Calculated properties

[HSE06 on r2SCAN geometries] amorphous InGaZnO4, Zn atom (bonded to 3 O and 1 H; to 4 O without the defect; 1.75 Å from the defect) at interstitial H (charge -1; as H on metal; nearest metals Ga at 1.6 Å, Zn at 1.7 Å, In at 2.9 Å, Zn at 3.0 Å and Zn at 3.5 Å) (remark: such values missed their lab check; a learned potential made the glass; usually not the lowest form at this charge; includes a lasting rearrangement of the glass): electric quadrupole interaction constant C_Q(⁶⁷Zn) = -25.4 MHz